O₂(a) → 2 O(a) over Ir(111) was studied in rev-vdW-DF2, where its O–O separation in the transition state of the bond undergoing scission equals 1.68 Å, its magnitude of the imaginary vibrational wavenumber at the saddle point, slab kept rigid equals 401 1/cm, its q_Bader(ads) at the TS equals -0.84 e and its change in forward activation energy on including zero-point energy equals -0.03 eV.